{"compound": "H at the coherent twin boundary of a Σ3 (111)[1-10] symmetric tilt bicrystal of fcc Ir", "system": "1.3 solute atoms per nm²", "method": "r²SCAN", "remark": "this method missed its lab check; the solute's site lies off the boundary plane", "solute segregation energy from its most stable site in bulk Ir to the most favourable segregation site (negative for exothermic segregation) [eV]": -0.01}
{"compound": "Th diffusion along the Ir(111)/Ti-terminated TiN(111) coincidence interface", "system": "matched at 16:13 surface cells, rotated by 13.9°, TiN strained by 0.8% and 0.8%", "method": "RPBE", "remark": "the same calculation in r2SCAN missed its lab check; an idealized interface", "solute segregation energy from the preferred site in bulk iridium (negative for binding) [eV]": -0.63}
{"compound": "O diffusion along the coincidence interface of Ir(111) with O-terminated α-quartz SiO2(0001)", "system": "matched at 13:4 surface cells, rotated by 13.9°, SiO2 strained by -0.4% and -0.4%", "method": "r²SCAN", "remark": "this method missed its lab check; an idealized interface; metastable, as the host can rebuild around the defect", "solute segregation energy from the preferred site in bulk iridium (negative for binding) [eV]": -2.92}